First-principles data

Task: estimate the RPBE at r²SCAN's lattice result for the C-Sc pair (C(i)–Sc(Si)) in 4H-SiC [P63mc] (4H polytype, charge +1, Cs symmetry).
Answer: carbon–carbon bond distance in the defect centre 1.280 angstrom